First-principles data

crystal  symmetry  system  method  remark  S (Huang–Rhys, lower bound) for e⁻ capture at q = 0
Ca4Al2Si2O11  C2, No. 5  Al-on-Si antisite defect  r²SCAN with HSE06 band edges  further charges may be stable  19.6